At the DFT (r2SCAN) level, monoclinic V6C5 (space group C2/m) shows a real part of the dielectric constant at a wavelength of 633 nm of -1.0 and an imaginary part of the dielectric constant at a wavelength of 633 nm of 22.

At the r²SCAN+rVV10 level, orthorhombic Ca₃Ir (space group Cmcm) shows a real part of the dielectric constant at a wavelength of 633 nm of -1.2 and an imaginary part of the dielectric constant at a wavelength of 633 nm of 14.